[GGA-PBE] NbRuO4 (P2_1/c, monoclinic): minimum distance from Ru to any other atom = 2.008 Å